Computed values

Calculations on NbAgIn2 (space group #123) with PBEsol yield a ΘD (elastic) of 301.1 K.

Calculations on ZrRh2Au (space group #123) with HSE06 yield a ΘD (elastic) of 363.7 K.

Calculations on MoPt5 (space group Cmmm) with PBEsol yield a ΘD (elastic) of 313.4 K.

With r²SCAN, we obtain for CsRbIn2I6 (space group Cm) a ΘD (elastic) of 60.23 K.

With PBEsol, we obtain for Cd4SnS3Se2 (space group #44) a ΘD (elastic) of 271.4 K.

With PBEsol, we obtain for LaCuP2 (space group I-4m2) a ΘD (elastic) of 423.3 K.

Calculations on MgZr2O5 (space group #63) with SevenNet-0+D3(BJ) (machine-learned potential) yield a ΘD (elastic) of 491.0 K.

Calculations on MgTaCu2 (space group #123) with PBEsol yield a ΘD (elastic) of 312.7 K.

With PBEsol, we obtain for Sc4BS3 (space group #65) a ΘD (elastic) of 587.1 K.

Calculations on Sc2SbTe (space group #160) with PET-OMat-S (machine-learned potential) yield a ΘD (elastic) of 272.9 K.

With PBEsol, we obtain for SrBaZnN2 (space group #107) a ΘD (elastic) of 287.1 K.

With HSE06, we obtain for PdNi2AgSn2 (space group #65) a ΘD (elastic) of 263.6 K.

Calculations on CsVCl6 (space group #148) with LDA yield a ΘD (elastic) of 190.1 K.

With PBEsol, we obtain for Cd2Zn2SSe3 (space group #160) a ΘD (elastic) of 225.5 K.

Calculations on Nb4Pd (space group #12) with PBEsol yield a ΘD (elastic) of 340.4 K.

Calculations on Hf2VAu (space group P4/mmm) with HSE12s yield a ΘD (elastic) of 220.6 K.